Relaxed structures from a DFT study of Sc in place of Ga at the 180° domain wall on (11-20) in wurtzite GaN

They can include metastable forms and reference structures, such as a clean host or a free molecule. Learned potentials proposed many of the starting structures, and made any amorphous part.

The defect with the wall at one place (Ga119N120Sc), relaxed in r2SCAN+rVV10:
240
Lattice="10.3488 0 0 0 11.0052 0 0.0009 2.7505 23.9383" pbc="T T T"
N 2.853 3.034 0.845
N 8.027 3.034 0.844
Ga 10.003 3.052 0.849
N 0.266 4.854 0.844
N 5.44 4.855 0.845
N 2.853 8.537 0.845
N 8.027 8.537 0.845
Ga 2.242 10.341 0.849
Ga 7.415 10.34 0.849
N 0.266 10.357 0.84
N 5.44 10.358 0.844
Ga 4.829 3.051 0.851
Ga 2.242 4.838 0.851
Ga 7.416 4.838 0.85
Ga 4.829 8.554 0.852
Ga 10.003 8.554 0.851
N 2.864 0.281 2.409
Ga 4.806 0.28 2.404
N 8.038 0.282 2.408
Ga 9.98 0.28 2.396
N 0.277 2.105 2.408
Ga 2.219 2.107 2.404
N 5.451 2.105 2.412
Ga 7.393 2.107 2.403
N 2.864 5.784 2.412
Ga 4.806 5.782 2.405
N 8.038 5.784 2.411
Ga 9.98 5.782 2.403
N 0.277 7.606 2.408
Ga 2.219 7.609 2.405
N 5.451 7.608 2.412
Ga 7.393 7.609 2.404
N 2.858 3.027 3.995
Ga 4.806 3.029 3.998
N 8.033 3.027 3.992
Ga 9.981 3.03 3.993
N 0.272 4.861 3.991
Ga 2.22 4.86 3.997
N 5.446 4.862 3.996
Ga 7.394 4.86 3.996
N 2.859 8.529 3.995
Ga 4.807 8.531 3.998
N 8.033 8.529 3.994
Ga 9.982 8.53 3.992
N 0.273 10.362 3.979
Ga 2.22 10.362 3.994
N 5.445 10.364 3.995
Ga 7.393 10.362 3.993
N 0.272 2.108 5.576
Ga 2.221 2.11 5.582
N 5.445 2.11 5.584
Ga 7.394 2.111 5.579
N 2.859 5.778 5.584
Ga 4.808 5.778 5.584
N 8.033 5.779 5.582
Ga 9.983 5.776 5.578
N 0.272 7.609 5.575
Ga 2.221 7.613 5.582
N 5.447 7.612 5.585
Ga 7.396 7.613 5.581
N 2.861 11.282 5.579
Ga 4.809 11.281 5.583
N 8.032 11.282 5.576
Ga 9.981 11.281 5.559
N 0.275 10.364 7.131
N 2.857 3.024 7.173
Ga 4.804 3.028 7.17
N 8.033 3.025 7.166
Ga 9.982 3.025 7.162
N 0.272 4.854 7.161
Ga 2.22 4.858 7.169
N 5.445 4.862 7.173
Ga 7.393 4.858 7.166
N 2.859 8.529 7.171
Ga 4.806 8.532 7.17
N 8.034 8.53 7.169
Ga 9.984 8.532 7.157
Ga 2.222 10.363 7.164
N 5.445 10.365 7.173
Ga 7.392 10.362 7.161
Ga 9.979 5.779 8.744
N 0.281 7.589 8.728
N 8.039 11.286 8.745
Ga 9.98 11.281 8.711
N 0.273 2.108 8.758
Ga 2.219 2.107 8.768
N 5.448 2.106 8.757
Ga 7.389 2.105 8.754
N 2.865 5.78 8.756
Ga 4.805 5.784 8.764
N 8.036 5.783 8.751
Ga 2.222 7.606 8.76
N 5.45 7.611 8.758
Ga 7.391 7.608 8.757
N 2.867 11.286 8.754
Ga 4.81 11.284 8.768
N 0.272 10.3 10.212
N 2.857 3.033 10.33
N 8.01 3.04 10.31
Ga 4.834 3.053 10.322
Ga 9.987 3.091 10.303
Ga 2.244 4.84 10.322
Ga 7.41 4.847 10.315
N 0.269 4.882 10.315
N 5.436 4.862 10.329
N 2.858 8.531 10.325
N 8.029 8.525 10.322
Ga 10.003 8.516 10.288
Ga 4.835 8.556 10.325
Ga 2.239 10.333 10.308
Ga 7.434 10.336 10.311
N 5.461 10.361 10.332
Ga 2.929 2.082 12.025
N 4.916 2.104 12.02
Ga 8.086 2.13 12.025
N 10.055 2.233 12.02
Ga 0.333 5.806 12.027
N 2.309 5.783 12.021
Ga 5.51 5.804 12.028
N 7.487 5.784 12.019
Ga 2.92 7.588 12.026
N 4.896 7.608 12.022
Ga 8.098 7.59 12.027
N 10.076 7.616 12.02
Sc 0.239 11.287 12.005
N 2.342 11.276 12.006
Ga 5.532 11.305 12.027
N 7.554 11.286 12.018
N 2.307 3.032 13.591
Ga 5.528 3.035 13.59
N 7.468 3.041 13.601
Ga 0.363 3.066 13.599
Ga 2.946 4.861 13.585
N 4.887 4.862 13.591
Ga 8.121 4.865 13.589
N 10.063 4.885 13.607
Ga 0.357 8.505 13.616
N 2.303 8.529 13.594
Ga 5.527 8.528 13.587
N 7.465 8.52 13.594
Ga 8.106 10.342 13.627
Ga 2.95 10.357 13.582
N 4.901 10.362 13.59
N 10.031 10.295 13.713
Ga 2.942 2.109 15.182
N 4.889 2.113 15.179
Ga 8.12 2.111 15.182
N 10.07 2.111 15.178
Ga 0.36 5.777 15.199
N 2.308 5.775 15.181
Ga 5.53 5.78 15.182
N 7.477 5.776 15.182
Ga 2.944 7.609 15.185
N 4.891 7.613 15.181
Ga 8.118 7.607 15.186
N 10.065 7.595 15.204
Ga 0.358 11.274 15.219
N 2.309 11.278 15.179
Ga 5.525 11.286 15.187
N 7.469 11.287 15.193
Ga 0.355 3.023 16.773
N 2.304 3.026 16.768
Ga 5.53 3.026 16.767
N 7.479 3.026 16.769
Ga 2.944 4.859 16.768
N 4.892 4.86 16.768
Ga 8.117 4.86 16.769
N 10.066 4.854 16.777
Ga 0.353 8.531 16.778
N 2.303 8.53 16.769
Ga 5.53 8.53 16.768
N 7.479 8.531 16.769
Ga 2.942 10.363 16.77
N 4.89 10.363 16.77
Ga 8.118 10.366 16.777
N 10.065 10.364 16.803
Ga 2.943 2.11 18.357
N 4.892 2.11 18.355
Ga 8.117 2.11 18.358
Ga 0.355 5.777 18.361
N 2.304 5.778 18.356
Ga 5.53 5.778 18.356
N 7.479 5.779 18.356
Ga 2.942 7.612 18.357
N 4.891 7.612 18.355
Ga 8.117 7.612 18.358
N 10.065 7.609 18.363
Ga 0.357 11.282 18.377
N 2.306 11.282 18.36
Ga 5.529 11.281 18.359
N 7.477 11.282 18.362
N 10.066 13.114 18.361
Ga 0.356 3.03 19.943
N 2.305 3.027 19.944
Ga 5.531 3.029 19.941
N 7.479 3.027 19.944
Ga 2.944 4.86 19.941
N 4.892 4.862 19.943
Ga 8.118 4.86 19.941
N 10.066 4.861 19.947
Ga 0.356 8.53 19.946
N 2.304 8.529 19.944
Ga 5.531 8.531 19.941
N 7.479 8.529 19.945
Ga 2.944 10.361 19.944
N 4.892 10.364 19.945
Ga 8.117 10.362 19.945
N 10.065 10.362 19.957
Ga 0.357 5.782 21.535
N 2.299 5.783 21.527
Ga 5.532 5.782 21.533
N 7.473 5.783 21.527
Ga 2.945 7.608 21.534
N 4.886 7.607 21.527
Ga 8.119 7.608 21.534
N 10.06 7.606 21.53
Ga 0.358 11.285 21.541
N 2.3 11.286 21.529
Ga 5.532 11.285 21.535
N 7.473 11.286 21.53
Ga 2.945 13.111 21.533
N 4.887 13.11 21.526
Ga 8.119 13.111 21.534
N 10.061 13.11 21.528
N 2.311 3.034 23.093
N 7.484 3.034 23.093
Ga 0.335 3.051 23.086
Ga 5.508 3.051 23.087
Ga 2.922 4.838 23.087
Ga 8.095 4.837 23.087
N 4.898 4.855 23.093
N 10.072 4.854 23.094
N 2.311 8.536 23.094
N 7.484 8.536 23.094
Ga 0.334 8.553 23.089
Ga 5.508 8.553 23.088
Ga 2.922 10.339 23.089
Ga 8.095 10.339 23.089
N 4.898 10.357 23.095
N 10.071 10.356 23.097

The defect with the wall at one place (Ga119N120Sc), relaxed in r2SCAN+rVV10:
240
Lattice="10.3488 0 0 0 11.0052 0 0.0009 2.7505 23.9383" pbc="T T T"
N 2.86 3.034 0.848
N 8.034 3.034 0.847
N 0.273 4.854 0.848
N 5.447 4.855 0.848
N 2.86 8.537 0.849
N 8.033 8.537 0.849
N 0.273 10.357 0.844
N 5.447 10.358 0.847
Ga 4.836 3.051 0.854
Ga 10.01 3.052 0.853
Ga 2.249 4.838 0.854
Ga 7.423 4.838 0.854
Ga 4.836 8.554 0.854
Ga 10.01 8.554 0.855
Ga 2.249 10.34 0.852
Ga 7.422 10.341 0.853
N 2.871 0.282 2.412
Ga 4.813 0.28 2.406
N 8.045 0.281 2.413
Ga 9.986 0.28 2.401
N 0.284 2.105 2.412
Ga 2.225 2.107 2.407
N 5.458 2.106 2.414
Ga 7.4 2.107 2.407
N 2.871 5.784 2.414
Ga 4.813 5.782 2.408
N 8.045 5.784 2.414
Ga 9.987 5.782 2.406
N 0.284 7.607 2.413
Ga 2.226 7.609 2.408
N 5.458 7.608 2.415
Ga 7.399 7.609 2.408
N 2.866 3.027 3.997
Ga 4.814 3.029 4
N 8.04 3.027 3.997
Ga 9.988 3.03 3.997
N 0.279 4.862 3.995
Ga 2.227 4.86 4
N 5.453 4.862 3.998
Ga 7.401 4.86 4
N 2.866 8.529 3.998
Ga 4.814 8.531 4.001
N 8.04 8.529 3.998
Ga 9.988 8.531 3.997
N 0.279 10.363 3.985
Ga 2.227 10.362 3.996
N 5.453 10.364 3.996
Ga 7.4 10.362 3.998
N 0.279 2.109 5.58
Ga 2.228 2.11 5.583
N 5.453 2.11 5.586
Ga 7.401 2.11 5.584
N 2.866 5.779 5.586
Ga 4.815 5.779 5.586
N 8.04 5.778 5.586
Ga 9.989 5.777 5.581
N 0.279 7.61 5.579
Ga 2.228 7.613 5.584
N 5.453 7.612 5.586
Ga 7.402 7.612 5.585
N 2.868 11.283 5.579
Ga 4.816 11.281 5.583
N 8.038 11.282 5.582
Ga 9.987 11.282 5.564
N 0.279 10.365 7.138
N 2.865 3.026 7.173
Ga 4.814 3.027 7.174
N 8.04 3.026 7.173
Ga 9.99 3.023 7.168
N 0.279 4.854 7.165
Ga 2.228 4.86 7.173
N 5.452 4.86 7.174
Ga 7.401 4.859 7.173
N 2.865 8.532 7.173
Ga 4.814 8.53 7.174
N 8.042 8.53 7.173
Ga 9.992 8.531 7.164
Ga 2.227 10.366 7.165
N 5.454 10.363 7.171
Ga 7.402 10.363 7.171
Ga 9.984 5.777 8.743
N 0.28 7.595 8.738
N 2.875 11.287 8.748
Ga 9.987 11.275 8.722
N 0.274 2.111 8.764
Ga 2.225 2.111 8.76
N 5.455 2.114 8.763
Ga 7.403 2.109 8.76
N 2.868 5.776 8.76
Ga 4.815 5.78 8.759
N 8.036 5.775 8.761
Ga 2.227 7.607 8.755
N 5.453 7.614 8.761
Ga 7.4 7.609 8.757
Ga 4.819 11.286 8.755
N 8.035 11.278 8.763
N 0.314 10.295 10.229
N 2.877 3.041 10.341
Ga 9.982 3.066 10.343
N 0.282 4.885 10.335
N 2.879 8.52 10.348
N 8.042 8.529 10.348
Ga 9.988 8.505 10.326
Ga 2.239 10.342 10.315
Ga 4.816 3.036 10.352
N 8.037 3.032 10.35
Ga 2.223 4.866 10.353
N 5.457 4.862 10.35
Ga 7.398 4.861 10.357
Ga 4.817 8.528 10.355
N 5.443 10.363 10.351
Ga 7.394 10.357 10.36
Ga 2.258 2.13 11.917
N 5.428 2.105 11.921
Ga 7.415 2.083 11.916
N 0.29 2.233 11.922
N 2.857 5.784 11.922
Ga 4.835 5.804 11.913
N 8.035 5.783 11.921
Ga 10.012 5.806 11.915
N 0.269 7.615 11.922
Ga 2.246 7.59 11.915
N 5.448 7.608 11.92
Ga 7.424 7.588 11.916
N 2.792 11.286 11.923
Ga 4.812 11.305 11.914
N 8.001 11.276 11.936
Sc 10.104 11.288 11.937
N 2.335 3.04 13.631
N 7.488 3.033 13.611
Ga 0.358 3.091 13.638
Ga 5.51 3.053 13.62
Ga 2.935 4.847 13.626
Ga 8.101 4.84 13.62
N 4.909 4.862 13.612
N 10.076 4.882 13.627
N 2.316 8.526 13.619
N 7.487 8.531 13.617
Ga 5.51 8.556 13.617
Ga 2.911 10.337 13.63
Ga 8.105 10.333 13.634
N 4.884 10.361 13.61
Ga 0.341 8.516 13.653
N 10.072 10.3 13.729
Ga 2.956 2.105 15.187
N 4.896 2.106 15.184
Ga 8.126 2.107 15.174
N 10.072 2.108 15.183
Ga 0.365 5.778 15.197
N 2.308 5.783 15.191
Ga 5.54 5.784 15.178
N 7.479 5.78 15.186
Ga 2.954 7.608 15.184
N 4.895 7.611 15.183
Ga 8.123 7.606 15.181
N 10.063 7.589 15.214
Ga 0.364 11.28 15.23
N 2.306 11.286 15.196
Ga 5.535 11.284 15.173
N 7.478 11.286 15.188
Ga 0.363 3.024 16.779
N 2.312 3.025 16.775
Ga 5.54 3.028 16.771
N 7.488 3.024 16.768
Ga 2.952 4.858 16.776
N 4.9 4.861 16.768
Ga 8.125 4.858 16.773
N 10.073 4.854 16.78
Ga 0.36 8.532 16.785
N 2.31 8.53 16.773
Ga 5.538 8.532 16.772
N 7.486 8.529 16.771
Ga 2.953 10.361 16.78
N 4.9 10.365 16.768
Ga 8.123 10.363 16.778
N 10.07 10.363 16.811
Ga 2.95 2.11 18.362
N 4.899 2.11 18.357
Ga 8.123 2.109 18.359
Ga 0.362 5.776 18.364
N 2.311 5.778 18.36
Ga 5.536 5.778 18.357
N 7.485 5.778 18.358
Ga 2.949 7.612 18.36
N 4.898 7.612 18.357
Ga 8.123 7.612 18.36
N 10.072 7.609 18.367
Ga 0.363 11.281 18.382
N 2.313 11.282 18.365
Ga 5.536 11.281 18.358
N 7.483 11.282 18.362
N 10.073 13.113 18.365
Ga 0.363 3.029 19.948
N 2.312 3.027 19.948
Ga 5.538 3.029 19.943
N 7.486 3.026 19.946
Ga 2.951 4.859 19.945
N 4.899 4.862 19.945
Ga 8.124 4.859 19.944
N 2.311 8.529 19.948
Ga 5.537 8.531 19.943
N 7.485 8.528 19.947
Ga 2.952 10.361 19.948
N 4.899 10.364 19.947
Ga 8.124 10.362 19.947
N 10.073 4.861 19.951
Ga 0.363 8.53 19.95
N 10.072 10.362 19.962
Ga 0.364 5.782 21.539
N 2.306 5.783 21.531
Ga 5.539 5.782 21.536
N 7.48 5.783 21.53
Ga 2.952 7.608 21.538
N 4.893 7.607 21.529
Ga 8.126 7.608 21.537
N 10.067 7.606 21.534
Ga 0.365 11.285 21.545
N 2.307 11.286 21.533
Ga 5.539 11.284 21.537
N 7.48 11.286 21.532
Ga 2.952 13.111 21.537
N 4.894 13.11 21.529
Ga 8.126 13.111 21.536
N 10.067 13.109 21.532
N 2.318 3.034 23.096
N 7.491 3.034 23.096
Ga 0.341 3.051 23.09
Ga 5.515 3.051 23.09
Ga 2.929 4.837 23.091
Ga 8.102 4.837 23.091
N 4.905 4.855 23.096
N 10.078 4.854 23.097
N 2.317 8.536 23.097
N 7.491 8.536 23.097
Ga 0.341 8.553 23.093
Ga 5.515 8.553 23.091
Ga 2.929 10.339 23.092
Ga 8.102 10.34 23.092
N 4.905 10.357 23.097
N 10.078 10.356 23.101

The defect with the wall at one place (Ga119N120Sc), relaxed in r2SCAN+rVV10:
240
Lattice="10.3488 0 0 0 11.0052 0 0.0009 2.7505 23.9383" pbc="T T T"
N 2.86 3.034 0.848
N 8.034 3.034 0.848
N 0.273 4.854 0.848
N 5.447 4.855 0.849
N 2.86 8.537 0.849
N 8.034 8.537 0.849
N 0.273 10.357 0.845
N 5.447 10.358 0.848
Ga 4.836 3.051 0.854
Ga 10.01 3.051 0.853
Ga 2.249 4.838 0.854
Ga 7.423 4.838 0.854
Ga 4.836 8.554 0.855
Ga 10.01 8.554 0.855
Ga 2.249 10.34 0.853
Ga 7.423 10.34 0.853
N 2.871 0.281 2.413
Ga 4.813 0.28 2.407
N 8.045 0.281 2.413
Ga 9.987 0.28 2.402
N 0.284 2.105 2.413
Ga 2.226 2.107 2.408
N 5.458 2.105 2.415
Ga 7.4 2.106 2.408
N 2.871 5.784 2.415
Ga 4.813 5.782 2.409
N 8.045 5.783 2.415
Ga 9.987 5.782 2.407
N 0.284 7.607 2.413
Ga 2.226 7.609 2.408
N 5.458 7.607 2.416
Ga 7.4 7.609 2.409
N 2.866 3.027 3.998
Ga 4.814 3.029 4.001
N 8.04 3.027 3.998
Ga 9.988 3.03 3.998
N 0.279 4.861 3.996
Ga 2.227 4.86 4.001
N 5.453 4.862 3.999
Ga 7.401 4.86 4.001
N 2.866 8.529 3.998
Ga 4.814 8.531 4.002
N 8.04 8.529 3.998
Ga 9.989 8.53 3.998
N 0.279 10.363 3.987
Ga 2.227 10.362 3.997
N 5.453 10.364 3.997
Ga 7.4 10.362 3.998
N 0.279 2.109 5.582
Ga 2.228 2.11 5.585
N 5.453 2.11 5.587
Ga 7.402 2.11 5.586
N 2.866 5.779 5.586
Ga 4.815 5.778 5.587
N 8.04 5.778 5.587
Ga 9.99 5.777 5.582
N 0.279 7.61 5.581
Ga 2.228 7.612 5.585
N 5.453 7.612 5.587
Ga 7.402 7.612 5.586
N 2.867 11.282 5.581
Ga 4.816 11.281 5.584
N 8.039 11.282 5.582
Ga 9.988 11.282 5.568
N 0.279 10.364 7.144
N 2.865 3.026 7.173
Ga 4.815 3.026 7.175
N 8.041 3.026 7.174
Ga 9.989 3.024 7.17
N 0.279 4.855 7.167
Ga 2.228 4.859 7.173
N 5.452 4.86 7.174
Ga 7.401 4.859 7.173
N 2.865 8.531 7.174
Ga 4.814 8.53 7.174
N 8.041 8.53 7.174
Ga 9.991 8.53 7.166
Ga 2.227 10.365 7.167
N 5.454 10.364 7.172
Ga 7.402 10.363 7.17
Ga 9.986 5.776 8.748
N 0.279 7.598 8.742
Ga 9.99 11.273 8.73
N 0.275 2.11 8.765
Ga 2.226 2.112 8.763
N 5.457 2.111 8.764
Ga 7.405 2.11 8.765
N 2.868 5.778 8.76
Ga 4.816 5.778 8.762
N 8.038 5.777 8.761
Ga 2.227 7.609 8.759
N 5.454 7.612 8.761
Ga 7.401 7.611 8.761
N 2.871 11.286 8.751
Ga 4.816 11.284 8.757
N 8.037 11.278 8.762
N 2.872 3.035 10.344
Ga 4.815 3.034 10.345
Ga 9.989 3.061 10.342
N 0.278 4.888 10.342
Ga 2.226 4.866 10.348
Ga 9.989 8.507 10.326
N 0.311 10.308 10.254
Ga 2.244 10.347 10.325
Ga 7.379 10.358 10.345
N 8.037 3.028 10.356
N 5.453 4.867 10.354
Ga 7.4 4.863 10.351
N 2.871 8.515 10.352
Ga 4.814 8.523 10.35
N 8.037 8.526 10.352
N 5.43 10.363 10.351
Ga 2.244 2.141 11.949
N 5.436 2.112 11.941
Ga 7.378 2.113 11.949
N 0.318 2.227 11.943
N 2.868 5.782 11.941
Ga 4.811 5.783 11.947
N 8.046 5.781 11.94
Ga 9.989 5.786 11.945
N 0.28 7.614 11.94
Ga 2.224 7.61 11.947
N 5.461 7.608 11.94
Ga 7.402 7.607 11.947
N 2.834 11.286 11.943
Ga 4.798 11.285 11.949
N 7.966 11.282 11.942
Sc 10.029 11.284 11.952
N 2.867 3.047 13.523
N 8.032 3.034 13.513
Ga 4.838 3.059 13.51
Ga 10.011 3.086 13.52
Ga 2.246 4.848 13.511
Ga 7.423 4.841 13.506
N 0.269 4.886 13.525
N 5.448 4.862 13.51
N 2.866 8.523 13.511
Ga 4.836 8.544 13.506
N 8.028 8.529 13.516
Ga 10.011 8.521 13.531
Ga 2.266 10.328 13.536
Ga 7.396 10.331 13.509
N 5.418 10.358 13.52
N 0.299 10.295 13.616
Ga 2.937 2.097 15.216
N 4.912 2.11 15.205
Ga 8.102 2.08 15.208
N 10.081 2.1 15.203
Ga 0.342 5.803 15.228
N 2.318 5.786 15.212
Ga 5.514 5.8 15.212
N 7.488 5.779 15.207
Ga 2.93 7.589 15.215
N 4.907 7.606 15.208
Ga 8.092 7.584 15.218
N 10.064 7.593 15.229
N 2.337 11.299 15.22
Ga 5.507 11.306 15.215
N 7.485 11.282 15.204
Ga 0.361 11.299 15.254
Ga 0.364 3.027 16.77
N 2.306 3.034 16.778
Ga 5.543 3.031 16.768
N 7.484 3.027 16.773
Ga 2.952 4.858 16.771
N 4.894 4.856 16.775
Ga 8.126 4.854 16.768
N 10.067 4.85 16.781
Ga 0.361 8.534 16.773
N 2.305 8.537 16.773
Ga 5.538 8.534 16.77
N 7.478 8.534 16.777
Ga 2.956 10.362 16.778
N 4.896 10.359 16.779
Ga 8.123 10.36 16.769
N 10.065 10.359 16.801
Ga 2.951 2.11 18.363
N 4.899 2.111 18.358
N 10.074 2.109 18.362
Ga 0.362 5.778 18.365
N 2.311 5.779 18.36
Ga 5.537 5.78 18.361
N 7.486 5.777 18.358
Ga 2.948 7.612 18.362
N 4.897 7.613 18.359
Ga 8.125 7.61 18.363
N 10.073 7.611 18.363
Ga 0.363 11.282 18.378
N 2.311 11.282 18.365
Ga 5.539 11.283 18.365
N 7.486 11.28 18.361
Ga 8.126 13.113 18.362
Ga 0.363 3.029 19.945
N 2.312 3.028 19.948
Ga 5.538 3.029 19.944
N 7.486 3.026 19.946
Ga 2.95 4.861 19.945
N 4.899 4.862 19.947
Ga 8.124 4.859 19.944
N 10.072 4.861 19.949
Ga 0.362 8.53 19.947
N 2.311 8.53 19.948
Ga 5.537 8.53 19.944
N 7.485 8.528 19.947
Ga 2.951 10.362 19.948
N 4.899 10.364 19.949
Ga 8.124 10.361 19.946
N 10.072 10.362 19.957
Ga 0.364 5.782 21.539
N 2.306 5.784 21.531
Ga 5.539 5.782 21.537
N 7.48 5.783 21.53
Ga 2.952 7.609 21.538
N 4.893 7.607 21.531
Ga 8.126 7.608 21.538
N 10.067 7.606 21.533
Ga 0.364 11.285 21.543
N 2.306 11.286 21.534
Ga 5.539 11.285 21.539
N 7.48 11.286 21.532
Ga 2.952 13.111 21.538
N 4.894 13.11 21.53
Ga 8.126 13.111 21.537
N 10.068 13.11 21.531
N 2.318 3.034 23.097
N 7.491 3.033 23.096
Ga 0.341 3.051 23.09
Ga 5.515 3.051 23.091
Ga 2.929 4.838 23.091
Ga 8.102 4.837 23.091
N 4.905 4.855 23.097
N 10.078 4.854 23.097
N 2.317 8.536 23.098
N 7.491 8.536 23.097
Ga 0.341 8.553 23.092
Ga 5.516 8.553 23.092
Ga 2.929 10.339 23.093
Ga 8.103 10.339 23.092
N 4.905 10.357 23.098
N 10.078 10.356 23.1

The defect with the wall at one place (Ga119N120Sc), relaxed in r2SCAN+rVV10:
240
Lattice="10.3488 0 0 0 11.0052 0 0.0009 2.7505 23.9383" pbc="T T T"
N 2.86 3.034 0.848
N 8.034 3.034 0.848
N 0.272 4.855 0.848
N 5.446 4.855 0.849
N 2.86 8.537 0.849
N 8.033 8.537 0.849
N 0.272 10.357 0.844
N 5.446 10.358 0.847
Ga 4.836 3.051 0.854
Ga 10.01 3.052 0.853
Ga 2.249 4.838 0.854
Ga 7.422 4.838 0.855
Ga 4.836 8.554 0.855
Ga 10.01 8.554 0.855
Ga 2.248 10.341 0.852
Ga 7.422 10.341 0.853
N 2.871 0.282 2.412
Ga 4.812 0.28 2.407
N 8.045 0.281 2.413
Ga 9.986 0.28 2.402
N 0.283 2.105 2.413
Ga 2.225 2.107 2.408
N 5.458 2.105 2.415
Ga 7.399 2.107 2.408
N 2.871 5.784 2.415
Ga 4.813 5.782 2.409
N 8.045 5.784 2.415
Ga 9.987 5.782 2.407
N 0.284 7.607 2.413
Ga 2.226 7.609 2.408
N 5.458 7.608 2.416
Ga 7.399 7.609 2.409
N 2.866 3.027 3.997
Ga 4.814 3.029 4.001
N 8.04 3.027 3.998
Ga 9.988 3.03 3.998
N 0.279 4.862 3.996
Ga 2.227 4.86 4.001
N 5.453 4.862 3.999
Ga 7.401 4.86 4.001
N 2.866 8.529 3.998
Ga 4.814 8.531 4.002
N 8.04 8.529 3.999
Ga 9.989 8.531 3.998
N 0.279 10.363 3.987
Ga 2.227 10.362 3.997
N 5.453 10.364 3.997
Ga 7.4 10.362 3.999
N 0.279 2.109 5.582
Ga 2.229 2.11 5.584
N 5.453 2.11 5.587
Ga 7.402 2.111 5.586
N 2.866 5.779 5.586
Ga 4.815 5.778 5.587
N 8.041 5.778 5.587
Ga 9.99 5.777 5.583
N 0.28 7.61 5.581
Ga 2.228 7.613 5.585
N 5.454 7.612 5.587
Ga 7.403 7.613 5.586
N 2.868 11.282 5.581
Ga 4.816 11.281 5.584
N 8.039 11.282 5.583
Ga 9.988 11.282 5.568
N 0.28 10.364 7.144
N 2.866 3.026 7.173
Ga 4.815 3.026 7.175
N 8.041 3.026 7.174
Ga 9.99 3.024 7.17
N 0.28 4.855 7.167
Ga 2.229 4.86 7.173
N 5.453 4.86 7.175
Ga 7.402 4.86 7.174
N 2.866 8.531 7.174
Ga 4.815 8.53 7.175
N 8.042 8.53 7.174
Ga 9.991 8.531 7.166
Ga 2.228 10.365 7.167
N 5.455 10.364 7.172
Ga 7.402 10.364 7.171
Ga 9.987 5.777 8.748
N 0.28 7.598 8.743
Ga 9.991 11.274 8.728
N 0.276 2.111 8.764
Ga 2.227 2.112 8.762
N 5.457 2.112 8.764
Ga 7.406 2.111 8.764
N 2.869 5.778 8.76
Ga 4.817 5.778 8.762
N 8.039 5.777 8.761
Ga 2.228 7.609 8.759
N 5.455 7.612 8.761
Ga 7.402 7.612 8.761
N 2.873 11.286 8.751
Ga 4.817 11.284 8.757
N 8.038 11.279 8.762
N 2.873 3.036 10.343
Ga 4.817 3.033 10.348
Ga 9.991 3.06 10.344
N 0.279 4.887 10.342
Ga 9.991 8.505 10.33
N 0.314 10.307 10.251
Ga 2.247 10.349 10.326
N 5.432 10.362 10.35
Ga 7.382 10.361 10.349
N 8.038 3.03 10.355
Ga 2.228 4.868 10.351
N 5.455 4.866 10.354
Ga 7.403 4.866 10.354
N 2.873 8.515 10.353
Ga 4.817 8.521 10.354
N 8.039 8.528 10.352
Ga 2.246 2.142 11.942
N 5.432 2.117 11.945
Ga 7.381 2.116 11.943
N 0.314 2.228 11.945
N 2.865 5.776 11.945
Ga 4.814 5.78 11.942
N 8.043 5.777 11.946
Ga 9.992 5.784 11.943
N 0.276 7.621 11.947
Ga 2.226 7.611 11.943
N 5.457 7.613 11.945
Ga 7.406 7.611 11.943
N 2.83 11.28 11.945
Ga 4.802 11.282 11.943
N 7.967 11.279 11.946
Sc 10.036 11.279 11.947
N 2.877 3.041 13.543
Ga 4.815 3.036 13.544
N 8.044 3.033 13.532
Ga 9.989 3.062 13.549
N 0.285 4.881 13.544
Ga 2.226 4.865 13.542
N 5.46 4.861 13.532
Ga 7.401 4.861 13.539
N 2.877 8.52 13.535
Ga 4.815 8.525 13.54
N 8.044 8.532 13.536
N 5.438 10.357 13.537
Ga 7.38 10.357 13.547
Ga 9.989 8.508 13.567
N 0.321 10.302 13.644
Ga 2.246 10.345 13.569
N 0.269 2.106 15.103
Ga 2.248 2.091 15.097
N 5.454 2.106 15.1
Ga 7.429 2.085 15.096
N 2.864 5.785 15.105
Ga 4.838 5.801 15.097
N 8.031 5.781 15.106
Ga 10.008 5.798 15.112
N 0.273 7.59 15.125
Ga 2.248 7.586 15.102
N 5.448 7.605 15.104
Ga 7.422 7.586 15.099
N 2.871 11.297 15.113
Ga 4.84 11.309 15.103
N 8.033 11.282 15.107
Ga 10.016 11.299 15.137
Ga 0.34 3.048 16.805
N 2.315 3.034 16.795
Ga 5.517 3.049 16.799
N 7.492 3.029 16.795
Ga 2.928 4.837 16.8
Ga 8.098 4.834 16.803
N 10.073 4.849 16.803
N 4.905 4.853 16.793
N 2.317 8.54 16.795
N 7.489 8.532 16.796
Ga 0.34 8.556 16.807
Ga 5.514 8.552 16.8
Ga 2.93 10.344 16.805
Ga 8.093 10.338 16.808
N 4.907 10.357 16.797
N 10.067 10.356 16.825
Ga 0.362 5.781 18.358
N 2.305 5.784 18.36
Ga 5.536 5.781 18.355
N 7.478 5.782 18.363
Ga 2.949 7.61 18.356
N 4.891 7.607 18.362
Ga 8.125 7.608 18.357
N 10.067 7.606 18.366
Ga 0.363 11.284 18.372
N 2.305 11.287 18.366
Ga 5.536 11.285 18.36
N 7.476 11.286 18.368
Ga 2.95 13.112 18.356
N 4.892 13.11 18.361
Ga 8.124 13.11 18.358
N 10.067 13.109 18.366
Ga 0.363 3.031 19.948
N 2.31 3.027 19.946
Ga 5.537 3.03 19.945
N 7.484 3.026 19.947
Ga 2.95 4.859 19.946
N 4.897 4.862 19.946
Ga 8.124 4.858 19.947
N 10.072 4.862 19.948
Ga 0.362 8.531 19.95
N 2.31 8.528 19.947
Ga 5.537 8.532 19.946
N 7.484 8.527 19.947
Ga 2.95 10.36 19.949
N 4.897 10.364 19.948
Ga 8.124 10.36 19.95
N 10.071 10.363 19.957
Ga 0.363 5.782 21.537
N 2.305 5.784 21.53
Ga 5.537 5.782 21.536
N 7.479 5.783 21.531
Ga 2.95 7.609 21.536
N 4.892 7.607 21.53
Ga 8.124 7.608 21.537
N 10.066 7.606 21.533
Ga 0.363 11.284 21.542
N 2.305 11.287 21.532
Ga 5.537 11.284 21.538
N 7.479 11.286 21.533
Ga 2.95 13.112 21.536
N 4.892 13.11 21.529
Ga 8.124 13.111 21.537
N 10.066 13.11 21.531
N 2.317 3.034 23.096
N 7.49 3.033 23.097
Ga 0.34 3.051 23.09
Ga 5.514 3.051 23.091
Ga 2.928 4.838 23.091
Ga 8.101 4.837 23.091
N 4.904 4.855 23.097
N 10.078 4.854 23.097
N 2.317 8.536 23.097
N 7.49 8.536 23.098
Ga 0.34 8.553 23.092
Ga 5.514 8.553 23.092
Ga 2.928 10.34 23.092
Ga 8.101 10.339 23.093
N 4.904 10.357 23.098
N 10.077 10.356 23.1
